We ran r2SCAN meta-GGA on FeUSe3 (Cmcm) and found that its E_form is -1.07 eV atom⁻¹.
When LiTaS3 (C2/m, No. 12) is calculated with r2SCAN meta-GGA, the E_form is -1.21 eV atom⁻¹.
We ran r2SCAN meta-GGA on VPd3Pt4 (C2/m, No. 12) and found that its E_form is -0.29 eV atom⁻¹.
We ran r2SCAN meta-GGA on W2Co3Rh3 (Pm, No. 6) and found that its E_form is -0.09 eV atom⁻¹.
We ran r2SCAN meta-GGA on La2CdGeO6 (R-3) and found that its E_form is -2.70 eV atom⁻¹.
We ran r2SCAN+rVV10 on RbMnUS3 (Cmcm, No. 63) and found that its E_form is -1.56 eV atom⁻¹.
We ran r2SCAN meta-GGA on Ag3Zn12Ga (P4/mmm, No. 123) and found that its E_form is 0.03 eV atom⁻¹.
When TiV3Ru4 (Pmmm, No. 47) is calculated with r2SCAN meta-GGA, the E_form is -0.43 eV atom⁻¹.